Relaxed structures from a DFT study of As on Ga's site at the As core of the Lomer edge dislocation in GaAs (F-43m)

They can include metastable forms and reference structures, such as a clean host or a free molecule. Learned potentials proposed many of the starting structures, and made any amorphous part.

The defect in the dipole's cell (As281Ga279), relaxed in r2SCAN:
560
Lattice="19.9079 -20.1493 -2.0116 19.9108 20.1493 1.9971 0 0 16.0337" pbc="T T T"
Ga 27.918 -0.71 -0.056
Ga 19.935 -18 -0.006
As 22.032 -16.565 -0.007
As 18.053 -16.512 -0.007
Ga 20.43 -12.25 -0.007
Ga 24.424 -12.286 -0.008
Ga 16.534 -12.14 -0.005
Ga 12.614 -11.984 -0.004
As 26.505 -10.889 -0.009
As 18.523 -10.754 -0.005
As 22.446 -10.814 -0.008
As 10.591 -10.691 -0.003
As 14.623 -10.683 -0.005
Ga 8.632 -6.67 -0.002
Ga 12.593 -6.677 -0.004
Ga 16.498 -6.56 -0.004
Ga 20.37 -6.471 -0.005
Ga 24.38 -6.472 -0.009
Ga 28.475 -6.389 -0.011
Ga 32.586 -6.389 -0.012
As 10.615 -5.358 -0.003
As 6.727 -5.218 -0.002
As 14.501 -5.226 -0.003
As 18.358 -5.033 -0.005
As 22.325 -5.024 -0.005
As 26.365 -4.984 -0.011
As 34.69 -4.973 -0.012
As 30.536 -4.872 -0.014
Ga 9.404 -1.232 -0.003
Ga 11.84 -1.234 -0.003
Ga 5.553 -0.818 0
Ga 15.698 -0.817 -0.004
Ga 1.538 -0.739 0.001
Ga 19.738 -0.715 0.006
Ga 23.781 -0.696 -0.018
Ga 37.322 -0.696 -0.012
Ga 33.235 -0.625 -0.012
As 19.55 -19.402 1.998
Ga 18.277 -15.095 1.997
Ga 22.247 -15.142 1.996
As 20.316 -13.674 1.997
As 24.338 -13.739 1.996
As 16.461 -13.518 1.999
Ga 18.525 -9.359 1.998
Ga 22.45 -9.368 1.996
Ga 26.497 -9.399 1.995
Ga 10.602 -9.341 1.998
Ga 14.619 -9.334 1.998
As 8.602 -8.013 2.001
As 12.612 -8.023 1.999
As 16.572 -7.933 1.999
As 20.468 -7.899 1.997
As 24.463 -7.932 1.995
As 28.512 -7.884 1.994
Ga 10.619 -4.026 2.001
Ga 6.848 -3.857 2.002
Ga 14.391 -3.861 2
Ga 18.172 -3.616 1.998
Ga 22.148 -3.585 1.997
Ga 26.238 -3.53 1.995
Ga 34.83 -3.52 1.993
Ga 30.54 -3.385 1.994
As 8.796 -2.506 2.001
As 12.444 -2.51 2.002
As 5.122 -2.21 2.004
As 16.118 -2.213 1.999
As 20.066 -2.141 1.998
As 24.086 -2.109 1.996
As 28.267 -2.063 1.994
As 36.99 -2.115 1.991
As 32.828 -2.027 1.993
Ga 8.18 1.912 2.003
Ga 13.055 1.911 2
As 24.968 2.005 1.996
Ga 4.045 2.1 2.005
Ga 17.189 2.111 1.999
Ga 21.25 2.242 1.998
Ga 35.898 2.21 1.991
Ga 28.74 2.574 1.993
Ga 32.223 2.697 1.993
As 10.614 3.104 2.002
As 6.233 3.467 2.003
As 14.993 3.471 2
As 19.098 3.604 2
As 26.653 3.772 1.995
As 22.981 3.892 2.002
As 34.252 3.938 1.992
As 30.432 4.24 1.993
Ga 8.595 7.714 2.002
Ga 12.628 7.716 2.001
Ga 16.7 7.872 2
Ga 20.672 7.935 1.998
Ga 24.584 8.017 1.997
Ga 28.484 8.15 1.995
As 10.611 9.238 2.001
As 14.622 9.267 2
As 18.664 9.364 1.999
As 22.598 9.407 1.997
As 26.494 9.475 1.996
Ga 24.643 13.592 1.996
Ga 16.76 13.688 2
Ga 20.771 13.68 1.998
As 18.821 15.127 1.998
As 22.785 15.117 1.997
Ga 19.945 -18.002 4.002
As 22.038 -16.565 4.001
As 18.067 -16.511 4.002
Ga 20.431 -12.25 4.001
Ga 24.425 -12.286 4
Ga 16.535 -12.141 4.002
Ga 12.613 -11.987 3.997
As 26.506 -10.889 3.999
As 18.523 -10.754 4.002
As 22.446 -10.814 4
As 10.587 -10.698 3.993
As 14.622 -10.685 4
Ga 8.632 -6.671 4.005
Ga 12.594 -6.678 4.002
Ga 16.498 -6.561 4.003
Ga 20.37 -6.471 3.999
Ga 24.38 -6.472 3.999
Ga 28.475 -6.389 3.999
Ga 32.586 -6.388 3.999
As 10.615 -5.359 4.005
As 6.728 -5.218 4.006
As 14.501 -5.226 4.004
As 18.358 -5.033 4.001
As 22.325 -5.024 3.998
As 26.365 -4.985 4
As 34.691 -4.973 3.998
As 30.536 -4.872 4.001
Ga 9.404 -1.232 4.005
Ga 11.841 -1.234 4.005
Ga 5.553 -0.818 4.008
Ga 15.697 -0.818 4.003
Ga 1.538 -0.739 4.008
Ga 19.737 -0.715 3.991
Ga 23.778 -0.696 4.01
Ga 27.918 -0.707 4.042
Ga 37.322 -0.695 3.995
Ga 33.234 -0.624 3.996
As 7.75 0.531 4.007
As 13.493 0.53 4.003
As 3.675 0.696 4.009
As 17.576 0.701 3.999
As 21.642 0.777 3.98
As 35.425 0.818 3.996
As 29.308 1.3 4.019
As 31.785 1.347 3.997
Ga 10.611 4.63 4.005
Ga 6.395 4.909 4.007
Ga 14.822 4.912 4.004
Ga 18.864 5.022 4.005
Ga 22.749 5.165 4.029
Ga 26.591 5.245 3.994
Ga 34.355 5.308 3.997
Ga 30.49 5.558 3.989
As 8.575 6.21 4.006
As 12.643 6.212 4.005
As 16.777 6.421 4.006
As 20.735 6.557 4.035
As 24.634 6.652 4.011
As 28.453 6.779 3.976
As 32.503 6.822 3.991
Ga 10.616 10.741 4.006
Ga 14.639 10.754 4.006
Ga 18.675 10.801 4.007
Ga 22.605 10.798 4.003
Ga 26.51 10.823 3.999
As 16.667 12.232 4.005
As 24.559 12.223 4
As 12.63 12.267 4.005
As 20.665 12.259 4.004
Ga 22.982 16.529 4.002
Ga 19.011 16.558 4.003
As 21.093 18.005 4.002
As 25.77 0.725 4.081
As 19.55 -19.402 6.006
Ga 18.285 -15.094 6.006
Ga 22.252 -15.141 6.005
As 20.322 -13.673 6.005
As 24.341 -13.739 6.004
As 16.471 -13.516 6.008
Ga 18.526 -9.358 6.005
Ga 22.449 -9.368 6.004
Ga 26.497 -9.4 6.003
Ga 10.601 -9.346 5.999
Ga 14.618 -9.336 6.004
As 8.606 -8.012 6.01
As 12.611 -8.026 6.003
As 16.571 -7.934 6.006
As 20.468 -7.898 6.003
As 24.462 -7.934 6.003
As 28.511 -7.885 6.003
Ga 10.619 -4.026 6.009
Ga 6.848 -3.858 6.01
Ga 14.388 -3.865 6.009
Ga 18.172 -3.613 6.001
Ga 22.139 -3.594 6.003
Ga 26.233 -3.54 6.011
Ga 34.829 -3.516 6.001
Ga 30.55 -3.394 6.017
As 8.796 -2.508 6.008
As 12.444 -2.51 6.01
As 5.122 -2.21 6.012
As 16.115 -2.215 6.007
As 20.065 -2.134 5.997
As 24.079 -2.126 6.011
As 28.268 -2.081 6.041
As 36.99 -2.114 5.999
As 32.828 -2.025 6.002
Ga 8.182 1.911 6.011
Ga 13.057 1.909 6.007
Ga 4.05 2.1 6.013
Ga 17.189 2.101 6.004
Ga 21.207 2.151 5.999
Ga 25.136 2.201 6.016
Ga 35.919 2.207 5.999
Ga 28.793 2.666 6.002
Ga 32.261 2.683 6.004
As 10.616 3.105 6.009
As 6.236 3.467 6.011
As 14.997 3.468 6.007
As 19.105 3.589 6.003
As 23.067 3.66 5.981
As 26.771 3.922 6.018
As 34.28 3.936 6.002
As 30.519 4.27 6.001
Ga 8.596 7.714 6.01
Ga 12.629 7.716 6.01
Ga 16.702 7.872 6.012
Ga 20.664 7.949 6.036
Ga 24.593 8.026 6.013
Ga 28.479 8.138 5.982
As 10.613 9.238 6.01
As 14.623 9.266 6.011
As 18.659 9.372 6.022
As 22.6 9.408 6.011
As 26.5 9.48 6.006
Ga 24.644 13.592 6.005
Ga 16.761 13.688 6.011
Ga 20.772 13.681 6.008
As 18.821 15.128 6.008
As 22.786 15.117 6.006
Ga 19.945 -18.002 8.011
As 22.039 -16.565 8.009
As 18.068 -16.51 8.01
Ga 24.426 -12.286 8.008
Ga 20.433 -12.249 8.01
Ga 16.54 -12.138 8.011
Ga 12.624 -11.98 8.013
As 26.508 -10.89 8.007
As 18.527 -10.751 8.011
As 22.448 -10.814 8.008
As 10.608 -10.676 8.014
As 14.631 -10.678 8.013
Ga 8.636 -6.67 8.015
Ga 12.589 -6.686 8.012
Ga 16.496 -6.562 8.01
Ga 20.365 -6.475 8.008
Ga 24.374 -6.477 8.009
Ga 28.472 -6.393 8.009
Ga 32.589 -6.393 8.011
As 10.617 -5.358 8.014
As 6.731 -5.219 8.014
As 14.496 -5.231 8.012
As 18.356 -5.032 8.007
As 22.319 -5.029 8.007
As 26.359 -4.992 8.013
As 34.687 -4.968 8.005
As 30.537 -4.88 8.016
Ga 9.401 -1.234 8.013
Ga 11.836 -1.236 8.014
Ga 5.553 -0.818 8.016
Ga 15.683 -0.822 8.011
Ga 1.538 -0.739 8.017
Ga 19.699 -0.738 8.009
Ga 23.728 -0.705 8.012
Ga 37.321 -0.696 8.004
Ga 27.83 -0.635 8.01
Ga 33.231 -0.622 8.006
As 7.75 0.531 8.015
As 13.486 0.53 8.012
As 3.675 0.697 8.017
As 17.56 0.696 8.009
As 21.593 0.75 8.008
As 25.623 0.807 8.014
As 35.425 0.819 8.004
As 29.281 1.336 8.01
As 31.769 1.343 8.006
Ga 10.617 4.63 8.013
Ga 6.399 4.909 8.015
Ga 14.834 4.909 8.011
Ga 18.887 5.01 8.009
Ga 22.849 5.054 8.002
Ga 26.67 5.308 8.016
Ga 34.368 5.309 8.006
Ga 30.518 5.573 8.005
As 8.579 6.209 8.014
As 12.652 6.21 8.013
As 16.796 6.413 8.012
As 20.81 6.486 8.01
As 24.659 6.637 8.009
As 28.508 6.833 8.007
As 32.527 6.835 8.005
Ga 10.617 10.74 8.015
Ga 14.641 10.754 8.015
Ga 18.674 10.804 8.024
Ga 22.609 10.801 8.012
Ga 26.516 10.823 8.011
As 16.667 12.234 8.019
As 24.564 12.224 8.009
As 12.63 12.267 8.015
As 20.667 12.26 8.014
Ga 22.983 16.531 8.01
Ga 19.011 16.56 8.011
As 21.093 18.006 8.01
As 19.551 -19.402 10.015
Ga 18.285 -15.094 10.015
Ga 22.252 -15.141 10.014
As 20.322 -13.672 10.014
As 24.341 -13.739 10.013
As 16.471 -13.516 10.016
Ga 18.524 -9.358 10.016
Ga 22.447 -9.37 10.013
Ga 26.496 -9.402 10.012
Ga 10.601 -9.345 10.028
Ga 14.62 -9.334 10.02
As 8.606 -8.012 10.019
As 12.611 -8.026 10.023
As 16.572 -7.93 10.018
As 20.466 -7.898 10.014
As 24.459 -7.937 10.012
As 28.511 -7.89 10.011
Ga 10.617 -4.027 10.019
Ga 6.847 -3.858 10.019
Ga 14.385 -3.866 10.017
Ga 18.163 -3.622 10.015
Ga 22.129 -3.6 10.013
Ga 26.222 -3.53 10.011
Ga 34.828 -3.518 10.01
Ga 30.534 -3.375 10.01
As 8.794 -2.508 10.018
As 12.441 -2.511 10.019
As 5.122 -2.21 10.021
As 16.11 -2.216 10.015
As 20.052 -2.145 10.015
As 24.06 -2.126 10.013
As 36.989 -2.114 10.008
As 28.227 -2.038 10.01
As 32.825 -2.024 10.01
Ga 8.182 1.911 10.02
Ga 13.054 1.91 10.017
Ga 4.05 2.1 10.021
Ga 17.184 2.099 10.015
Ga 21.194 2.148 10.014
Ga 25.116 2.2 10.014
Ga 35.919 2.208 10.008
Ga 28.786 2.677 10.011
Ga 32.256 2.681 10.01
As 10.617 3.105 10.018
As 6.237 3.467 10.02
As 14.996 3.467 10.017
As 19.1 3.587 10.016
As 23.065 3.646 10.015
As 26.761 3.924 10.012
As 34.277 3.934 10.01
As 30.519 4.274 10.011
Ga 8.598 7.713 10.018
Ga 12.635 7.713 10.017
Ga 16.713 7.865 10.016
Ga 20.701 7.903 10.015
Ga 24.591 8.013 10.013
Ga 28.504 8.171 10.012
As 10.617 9.235 10.017
As 14.632 9.26 10.016
As 18.686 9.344 10.016
As 22.607 9.403 10.014
As 26.5 9.474 10.013
Ga 24.646 13.593 10.013
Ga 16.757 13.696 10.017
Ga 20.774 13.684 10.015
As 18.821 15.13 10.015
As 22.788 15.119 10.014
Ga 19.945 -18.002 12.019
As 22.038 -16.565 12.018
As 18.067 -16.511 12.018
Ga 24.424 -12.286 12.017
Ga 20.43 -12.25 12.019
Ga 16.535 -12.14 12.021
Ga 12.613 -11.986 12.028
As 26.505 -10.89 12.016
As 18.523 -10.752 12.021
As 22.445 -10.815 12.018
As 10.587 -10.697 12.034
As 14.622 -10.683 12.024
Ga 8.632 -6.671 12.024
Ga 12.593 -6.677 12.024
Ga 16.498 -6.559 12.023
Ga 20.366 -6.474 12.02
Ga 24.375 -6.477 12.015
Ga 28.473 -6.393 12.012
Ga 32.59 -6.394 12.008
As 10.614 -5.359 12.023
As 6.728 -5.218 12.024
As 14.5 -5.226 12.023
As 18.357 -5.03 12.024
As 22.32 -5.029 12.02
As 26.36 -4.992 12.009
As 34.691 -4.974 12.012
As 30.538 -4.881 12.003
Ga 9.401 -1.234 12.022
Ga 11.836 -1.235 12.023
Ga 5.553 -0.819 12.025
Ga 15.683 -0.822 12.02
Ga 1.538 -0.739 12.026
Ga 19.7 -0.738 12.021
Ga 23.728 -0.705 12.014
Ga 37.321 -0.696 12.013
Ga 27.831 -0.636 12.012
Ga 33.231 -0.622 12.014
As 7.75 0.531 12.024
As 13.486 0.53 12.021
As 3.675 0.697 12.026
As 17.56 0.696 12.02
As 21.594 0.75 12.021
As 25.624 0.805 12.012
As 35.426 0.819 12.012
As 29.281 1.336 12.012
As 31.769 1.343 12.014
Ga 10.617 4.63 12.023
Ga 6.399 4.909 12.024
Ga 14.834 4.909 12.021
Ga 18.887 5.01 12.022
Ga 22.85 5.054 12.029
Ga 26.67 5.308 12.008
Ga 34.368 5.309 12.013
Ga 30.518 5.573 12.016
As 8.579 6.209 12.023
As 12.652 6.209 12.022
As 16.796 6.413 12.021
As 20.811 6.485 12.021
As 24.66 6.636 12.017
As 28.508 6.833 12.017
As 32.527 6.835 12.016
Ga 10.618 10.737 12.022
Ga 14.644 10.749 12.019
Ga 18.675 10.804 12.009
Ga 22.61 10.801 12.016
Ga 26.516 10.823 12.015
As 16.667 12.234 12.014
As 24.564 12.224 12.016
As 12.635 12.258 12.021
As 20.668 12.26 12.016
Ga 22.982 16.53 12.019
Ga 19.011 16.559 12.02
As 21.092 18.006 12.019
As 19.55 -19.403 14.023
Ga 18.277 -15.095 14.024
Ga 22.247 -15.142 14.023
As 20.316 -13.674 14.023
As 24.337 -13.74 14.021
As 16.461 -13.518 14.025
Ga 18.525 -9.358 14.025
Ga 22.449 -9.368 14.022
Ga 26.496 -9.4 14.02
Ga 10.602 -9.34 14.03
Ga 14.618 -9.333 14.026
As 8.602 -8.013 14.028
As 12.612 -8.023 14.027
As 16.572 -7.933 14.026
As 20.467 -7.898 14.025
As 24.461 -7.934 14.021
As 28.511 -7.885 14.019
Ga 10.618 -4.026 14.027
Ga 6.847 -3.857 14.028
Ga 14.39 -3.862 14.027
Ga 18.173 -3.612 14.029
Ga 22.14 -3.594 14.024
Ga 26.234 -3.54 14.011
Ga 34.831 -3.52 14.017
Ga 30.552 -3.396 14.002
As 8.795 -2.507 14.027
As 12.443 -2.51 14.027
As 5.121 -2.21 14.029
As 16.116 -2.213 14.025
As 20.066 -2.133 14.032
As 24.079 -2.126 14.015
As 28.271 -2.083 13.979
As 36.99 -2.115 14.017
As 32.83 -2.027 14.016
Ga 8.182 1.911 14.028
Ga 13.057 1.91 14.026
Ga 4.05 2.1 14.03
Ga 17.19 2.1 14.026
Ga 21.208 2.151 14.03
Ga 25.138 2.197 14.011
Ga 35.919 2.207 14.016
Ga 28.794 2.665 14.021
Ga 32.261 2.683 14.015
As 10.616 3.105 14.027
As 6.236 3.467 14.028
As 14.998 3.468 14.027
As 19.105 3.589 14.028
As 23.07 3.658 14.05
As 26.771 3.921 14.006
As 34.28 3.936 14.016
As 30.519 4.27 14.02
Ga 8.595 7.713 14.027
Ga 12.63 7.714 14.025
Ga 16.703 7.87 14.022
Ga 20.665 7.948 13.995
Ga 24.593 8.025 14.013
Ga 28.479 8.139 14.041
As 10.613 9.236 14.026
As 14.625 9.264 14.025
As 18.66 9.371 14.01
As 22.601 9.408 14.017
As 26.5 9.48 14.02
Ga 24.644 13.592 14.021
Ga 16.762 13.687 14.022
Ga 20.772 13.681 14.022
As 18.821 15.128 14.023
As 22.786 15.118 14.022
As 25.775 0.721 15.945
As 7.75 0.531 16.032
As 13.493 0.53 16.03
As 3.674 0.696 16.034
As 17.577 0.701 16.032
As 21.643 0.777 16.049
As 35.426 0.817 16.02
As 29.309 1.298 16.003
As 31.785 1.346 16.022
Ga 10.611 4.63 16.031
Ga 6.395 4.909 16.033
Ga 14.822 4.912 16.029
Ga 18.864 5.021 16.027
Ga 22.751 5.161 16.003
Ga 26.591 5.245 16.03
Ga 34.355 5.308 16.022
Ga 30.491 5.559 16.032
As 8.575 6.21 16.032
As 12.643 6.212 16.03
As 16.778 6.42 16.028
As 20.737 6.555 15.996
As 24.635 6.652 16.016
As 28.453 6.779 16.047
As 32.503 6.823 16.029
Ga 10.616 10.74 16.03
Ga 14.639 10.754 16.028
Ga 18.675 10.8 16.025
Ga 22.605 10.798 16.024
Ga 26.51 10.822 16.026
As 16.667 12.231 16.027
As 24.559 12.223 16.025
As 12.63 12.267 16.029
As 20.665 12.259 16.026
Ga 22.982 16.529 16.027
Ga 19.011 16.558 16.028
As 21.092 18.005 16.027
